{"formula": "OH/H-terminated GaN(10-10) (one OH on each surface Ga, one H on each surface N)", "case": "band of the bend of OH bonded to Ga (6 modes per cell), 1.0 nm² supercell", "xc": "DFT (PBEsol)", "intensity-weighted harmonic frequency ΣI_iω_i/ΣI_i [cm^-1]": 939}